First-principles data

HSE06-D3(BJ) on r²SCAN+rVV10 geometries run on one carbon atom on free-standing monolayer hexagonal BN with a four-atom pore made by removing one B and its three neighbours (remark: r2SCAN+rVV10 missed the one such barrier measured; bonds of the sheet break open; the top is no saddle, but the path's highest minimum; partly strain, at r2SCAN+rVV10's lattice constant) finished: energy of the membrane-crossing transition state relative to the separated atom and sheet = -6.12 eV, energy at the transition state for passing through, with respect to adsorption on the pristine sheet = -5.12 eV
RPBE-D3(0) on r²SCAN+rVV10 geometries run on one C atom on free-standing single-layer 1H-MoS2 with an opposite-face S divacancy of minimal separation (remark: r2SCAN+rVV10 missed the one such barrier measured; partly strain, at r2SCAN+rVV10's lattice constant) finished: energy of the membrane-crossing transition state relative to the separated atom and sheet = -7.20 eV
rev-vdW-DF2 on r²SCAN+rVV10 geometries run on one O atom on free-standing monolayer h-BN with a four-atom hole (one N and its three neighbours) whose 6 rim atoms are replaced by O (remark: r2SCAN+rVV10 missed the one such barrier measured; the top is that of leaving the landing site, not of the opening itself; changing places with one of the sheet's atoms may be far easier; partly strain, at r2SCAN+rVV10's lattice constant) finished: energy of the membrane-crossing transition state relative to the separated atom and sheet = -0.14 eV, saddle-point energy for passage through the sheet, referenced to ½ O2 = 2.92 eV, energy at the transition state for passing through, with respect to adsorption on the pristine sheet = 1.79 eV
HSE06-D3(BJ) on r²SCAN+rVV10 geometries run on one Se atom on free-standing graphene with a trivacancy (remark: r2SCAN+rVV10 missed the one such barrier measured; bonds of the sheet break open; partly strain, at r2SCAN+rVV10's lattice constant) finished: energy of the membrane-crossing transition state relative to the separated atom and sheet = -4.40 eV
r²SCAN+rVV10 run on Zr adatom on a free-standing GaSe monolayer containing a single top-layer Se vacancy (remark: this method missed its lab check) finished: penetration transition-state energy vs. free atom = -2.63 eV, ΔETS for passing through the sheet (ref. bulk Zr) = 3.33 eV, ETS for penetration vs. adatom on the pristine sheet = 2.04 eV
r²SCAN+rVV10 run on one Cl atom on free-standing graphene with a divacancy whose 4 rim atoms are replaced by N (remark: r2SCAN+rVV10 missed the one such barrier measured) finished: energy of the membrane-crossing transition state relative to the separated atom and sheet = 2.26 eV, saddle-point energy for passage through the sheet, referenced to ½ Cl2 = 3.55 eV, energy at the transition state for passing through, with respect to adsorption on the pristine sheet = 3.15 eV
rev-vdW-DF2 on r²SCAN+rVV10 geometries run on one tantalum atom on free-standing monolayer 1H-MoTe2 with oxygen in place of one tellurium of the upper face (remark: the same calculation in r2SCAN+rVV10 missed its lab check; the top is a crossing of two electronic states; the path crosses beside the opening) finished: penetration transition-state energy vs. free atom = -2.10 eV, ETS for penetration vs. adatom on the pristine sheet = 0.12 eV
RPBE-D3(0) on r²SCAN+rVV10 geometries run on one nitrogen atom on free-standing monolayer hexagonal BN with a four-atom pore made by removing one B and its three neighbours (remark: r2SCAN+rVV10 missed the one such barrier measured; bonds of the sheet break open; changing places with one of the sheet's atoms may be far easier; partly strain, at r2SCAN+rVV10's lattice constant) finished: energy of the membrane-crossing transition state relative to the separated atom and sheet = -5.97 eV, saddle-point energy for passage through the sheet, referenced to ½ N2 = -0.94 eV, energy at the transition state for passing through, with respect to adsorption on the pristine sheet = -5.55 eV
RPBE on r²SCAN+rVV10 geometries run on one Ca atom on free-standing graphene with a six-atom hole (one ring) whose 6 rim atoms each carry one F (remark: the same calculation in r2SCAN+rVV10 missed its lab check) finished: penetration transition-state energy vs. free atom = -0.98 eV, ETS for penetration vs. adatom on the pristine sheet = -0.63 eV
RPBE-D3(0) on r²SCAN+rVV10 geometries run on system of one Br atom and a single unsupported 1H-WSe2 sheet without defects (remark: r2SCAN+rVV10 missed the one such barrier measured; bonds of the sheet break open; new bonds form within the sheet; partly strain, at r2SCAN+rVV10's lattice constant) finished: energy of the membrane-crossing transition state relative to the separated atom and sheet = 7.18 eV, saddle-point energy for passage through the sheet, referenced to ½ Br2 = 8.30 eV
rev-vdW-DF2 on r²SCAN+rVV10 geometries run on one H atom on freestanding h-BN monolayer with a V_B defect having its 3 rim sites occupied by substitutional O (remark: r2SCAN+rVV10 missed the one such barrier measured; partly strain, at r2SCAN+rVV10's lattice constant) finished: energy of the membrane-crossing transition state relative to the separated atom and sheet = 0.82 eV, saddle-point energy for passage through the sheet, referenced to ½ H2 = 3.25 eV, energy at the transition state for passing through, with respect to adsorption on the pristine sheet = 0.90 eV
rev-vdW-DF2 on r²SCAN+rVV10 geometries run on one P atom on free-standing monolayer h-BN with a single B vacancy whose 3 rim atoms are replaced by O (remark: r2SCAN+rVV10 missed the one such barrier measured; bonds of the sheet break open; partly strain, at r2SCAN+rVV10's lattice constant) finished: energy of the membrane-crossing transition state relative to the separated atom and sheet = 1.77 eV, energy at the transition state for passing through, with respect to adsorption on the pristine sheet = 1.93 eV